Calculated properties

crystal	space group	system	theory	remark	result
HfAgZn	-	(11-20)-oriented slab, thickness of about 9 Å, with substitution of the outermost Ag by In	GGA-PBEsol	-	mean distance to the nearest neighbour 2.719 Å; height between the outermost atoms 7.416 Å; distance from a replaced site to the nearest atom of the rest of the film 2.764 Å
Ti3Sb	I4/mcm	(101) surface, 9.3 Å film	PET-OMat-S (machine-learned potential)	-	surface energy 1.35 J/m²
Ni2SiO4 spinel	-	point defect Cr(Si), substitution level 1/4	r²SCAN+rVV10	-	calculated widest gap near the Fermi level 1.261 eV; calculated gap between filled and empty levels 1.261 eV
Y2Ni4CuAs3	P-4m2	-	HISS	-	density of states within about 0.4 eV of the Fermi level 0.305 states/eV per atom
CuGe2P3	Cc	(010) slab, 17.0 Å thick film	r²SCAN+D3(BJ)-ATM	doubtful	work function 4.85 eV
ZnTe	F-43m	Mn substituting for Zn, 1 in 16	LDA	-	net spin moment of the cell 5 μB; largest spin moment on one atom 4.634 μB
Pd2Sn	P-62m	(10-10) slab, 12.8 Å thick film	r²SCAN+SOC	-	work function 4.63 eV
ScAuZnIn	F-43m	(110) slab, 7.0 Å thick film	GGA-PBEsol	-	surface energy 1.07 J/m²
Mg3Au12In	P4/mmm	neutral point defect Au(Mg) (site 1 of 2), 32-atom cell, μi = μi(pure element)	PET-MAD-S 1.6 (machine-learned potential)	-	formation energy 1.45 eV
YTiIr2Al	I-4m2	(100) slab, 6.0 Å thick film	MACE-MPA-0 (machine-learned potential)	-	surface energy 1.53 J/m²
Tl2RuCl2Br4	C2/m	(110) slab, 22.6 Å thick film	r²SCAN	-	electron affinity 5.97 eV
ScGeTaO6	P4_2nm	-	r²SCAN	-	electron effective mass 1.12 electron masses
Fe6GaGe	P-6m2	-	OFR2	-	density of states within about 0.4 eV of the Fermi level 0.628 states/eV per atom; spin polarisation near the Fermi level -13.31 %; largest spin moment on one atom 2.232 μB
La2NiZnO6	R-3	(11-20) slab, 5.5 Å thick film	r²SCAN	-	electron affinity 5.76 eV
Rh4PtGa5	P4/mmm	-	GGA-PBEsol	-	calculated band gap 0.00 eV
half-Heusler TaCoSn	-	point defect Hf(Ta), substitution level 1/8	r²SCAN	doubtful: the moment doesn't fit the electron count, so bands are partly filled on this k-mesh	net spin moment of the cell 0.629 μB; largest spin moment on one atom 0.091 μB
W2Co3Pt4	C2/m	-	HSE	-	density of states within about 0.2 eV of the Fermi level 0.309 states/eV per atom; spin polarisation near the Fermi level -32.39 %; largest spin moment on one atom 1.878 μB
Pt3Ni5	R3m	-	r²SCAN	doubtful: it includes the strain energy of another functional's geometry	formation energy 0.00 eV per atom
ordered In0.375Ga0.25Al0.375P	Cm	point defect Tl(In) (site 2 of 3), substitution level 1/6	r²SCAN	-	lattice constant a 26.10 Å; lattice constant b 3.980 Å; lattice constant c 6.917 Å; mean distance from the doped site to its 4 nearest neighbours 2.559 Å; change in volume per atom 0.353 %
HfVPd3Te10	P1	neutral point defect Va(Te) (site 7 of 10), 30-atom cell, μi = μi(pure element)	GGA-PBEsol	-	formation energy 1.64 eV
Mg2Au3Cu	Cmmm	(010) surface, 20.2 Å film	GGA-PBEsol	-	surface energy 1.06 J/m²
V2MoB4	Immm	(100) slab, 7.5 Å thick film	HSE12s	doubtful: it includes the strain energy of another functional's geometry	surface energy 3.79 J/m²
TaPt2	-	(001)-oriented slab, thickness ≈ 8 Å, indexed as {11-20} in the underlying hexagonal cell, V substituted for the outermost Ta	PBEsol+D3(BJ)-ATM	-	work function 4.48 eV
ordered Ge0.75Si0.25	Pmma	-	GGA-PBEsol	-	calculated widest gap near the Fermi level 0.214 eV; calculated gap between filled and empty levels 0.214 eV